Crystal & Space group & System & Method & Surface energy [J/m^2] \\
\hline
In2S2Se & C2/c & (001) surface, 14.9 Å film & HSE06 & 0.10 \\